GGA-PBEsol predicts that BaLi2AlS4 in I222 has a lowest optical phonon frequency at Γ (imaginary shown as negative) of 87.35 cm⁻¹. r²SCAN gives LiHfIrGe in F-43m a lowest optical phonon frequency at Γ (imaginary shown as negative) of 161.3 cm⁻¹, an ε∞ (isotropic average) of 15.49, a long-wavelength refractive index n∞ averaged over polarisation directions of 3.935 and a Δn (ne − no) of 0.000. r²SCAN gives PtCoO2 delafossite a lowest optical phonon frequency at Γ (imaginary shown as negative) of 164.0 cm⁻¹. HSE gives Au2SnSb in R-3m ((11-20) biaxial strain, ε = -1.5%) a lowest optical phonon frequency at Γ (imaginary shown as negative) of 76.21 cm⁻¹. r²SCAN gives In3PO7 in R3m a lowest optical phonon frequency at Γ (imaginary shown as negative) of 18.55 cm⁻¹. GFN1-xTB (tight binding) gives In5Al3P8 in Cm a lowest optical phonon frequency at Γ (imaginary shown as negative) of 41.08 cm⁻¹. GGA-PBEsol gives CrFeCoPb in F-43m a lowest optical phonon frequency at Γ (imaginary shown as negative) of 182.6 cm⁻¹. MACE-MPA-0 (machine-learned potential) gives MgFeO2 in I4_1/amd (remark: doubtful: it relaxed to a cell whose proportions differ from the given one's by over 8%) a lowest optical phonon frequency at Γ (imaginary shown as negative) of 135.4 cm⁻¹. GGA-PBEsol predicts that Tl2HSeBr in P21/m (-1.2% biaxial strain in the (001) plane) has a lowest optical phonon frequency at Γ (imaginary shown as negative) of 23.97 cm⁻¹, an ε∞ (isotropic average) of 7.997 and a long-wavelength refractive index n∞ averaged over polarisation directions of 2.828. PET-MAD-S 1.6+D3(BJ) (machine-learned potential) gives In5P3As2 in Imm2 a lowest optical phonon frequency at Γ (imaginary shown as negative) of 47.72 cm⁻¹, an isotropic average of the lattice thermal conductivity tensor at room temperature of 26.67 W/m-K and a mean phonon thermal conductivity κph at room temperature, excluding phonon-isotope scattering of 26.73 W/m-K. HISS predicts that FrRbAg2Te2 in P-3m1 (under 1.5 GPa) has a lowest optical phonon frequency at Γ (imaginary shown as negative) of 39.84 cm⁻¹. GGA-PBEsol predicts that Al2B4N3P3 in C222 ([100] axis strained uniaxially by -1.5%) has a lowest optical phonon frequency at Γ (imaginary shown as negative) of 173.4 cm⁻¹, an isotropic average of the lattice thermal conductivity tensor at room temperature of 29.03 W/m-K and a mean phonon thermal conductivity κph at room temperature, excluding phonon-isotope scattering of 29.28 W/m-K.